DFT results

Crystal; Space group; Method; Volume [Å³/atom]
As2Br9Fr3; P-3m1, No. 164; r²SCAN+rVV10; 34.7